DFT results

Within DFT (LDA), the ZrSSe/SnSe2 heterobilayer (ZrSSe on top, ordered S-Zr-Se from the bottom) under interlayer sliding from AbC AcB to AbC BaC stacking (stacking sequence read from the bottom up, capital letters denote anions, lattice-matched by strain) (remark: not checked against measurements; the LDA lacks long-range dispersion) is found to have a layer–layer binding energy per unit area, AbC BaC stacked of 12.07 meV Å⁻².